Simulation summary

tetragonal Al2InPd5 in #139 by r2SCAN meta-GGA -> electrons per atom (filled shells, Pd 4d) 9.4, band centre from the Fermi level (filled shells, Pd 4d) -3.42 eV, electrons per atom (filled shells, In 5s) 1.1, band centre from the Fermi level (filled shells, In 5s) -6.17 eV, electrons per atom (filled shells, In 5p) 1.9, band centre from the Fermi level (filled shells, In 5p) -3.66 eV